Task: estimate the r²SCAN-L result for monoclinic NiGe2 in C2/m, no. 12.
Answer: mean density of states in a window of roughly ±0.2 eV centred on EF 0.332 states/eV per atom

Q: What does DFT (LDA) give for trigonal Cs6OSe2 in P-3m1, no. 164 (at a pressure of 0.5 GPa)?
A: The theoretical minimum direct energy gap is 2.280 eV.

Task: estimate the PBEsol+DMFT result for rhombohedral NiTiO3 in R32, no. 155 (-1.5% isotropic strain within the (0001) plane) (remark: not the ground state).
Answer: largest screened d-shell local moment in the paramagnetic phase 1.841 μ_B and largest instantaneous d-shell magnetic moment 1.890 μ_B

Task: estimate the PET-OMat-S (machine-learned potential) result for tetragonal ordered LiBr0.5I0.5 in P4/mmm, no. 123.
Answer: lowest zone-center optical phonon frequency (negative if imaginary) -90.56 cm⁻¹

Task: estimate the DFT-HSE06 result for orthorhombic RuPd4IrSi3 in Amm2, no. 38.
Answer: V/N 14.0 Å³ per atom

Q: What does PBEsol+DMFT give for hexagonal Rh4Co5Ni in P-6m2, no. 187?
A: The largest screened d-shell local moment in the paramagnetic phase is 0.934 μ_B, the largest instantaneous d-shell magnetic moment is 1.679 μ_B and the quasiparticle mass enhancement factor m*/mb is 2.149.

Q: What does DFT-r2SCAN give for hexagonal KCdCO3F in P-6m2, no. 187 (at a pressure of 3 GPa) (remark: doubtful)?
A: The hole effective mass (harmonic mean over directions) is 6.408 m_0.

Task: estimate the DFT-r2SCAN result for 8H-ZnS in P6_3mc, no. 186 (+2.4% isotropic strain within the (11-20) plane).
Answer: hole effective mass (harmonic mean over directions) 0.464 m_0, energy relative to the unstrained structure 9.513 meV atom⁻¹ and average in-plane normal stress (+ tensile, − compressive) 3.341 GPa
In experiments on unstrained ZnS (phase not stated), the hole mass is 0.57 m_e (weighted average).

Q: What does PET-OMat-S (machine-learned potential) give for trigonal HfTaSi2C4 in P3m1, no. 156?
A: The elastic stiffness c44 is 31.36 GPa, the Poisson's ratio νH in the Hill approximation is 0.335, the longitudinal acoustic velocity (polycrystalline average) is 5.958 km/s, the shear sound speed (polycrystalline) is 2.966 km/s and the Debye temperature ΘD from the average sound velocity is 423.5 K.

Q: What does rVV10 give for C10H10Br2N2 in P-1 (at 2 GPa)?
A: The electron band mass is 1.99 m_0.

Task: estimate the BEEF-vdW result for MnCr2SnO6 in R3 (remark: doubtful).
Answer: hole effective mass (harmonic mean over directions) 3.345 m_0

Task: estimate the DFT-HSE06 result for delafossite ScCuO2 in R-3m (+4.5% biaxial strain in the (11-20) plane, other dimensions held).
Answer: electron band mass 0.66 m_0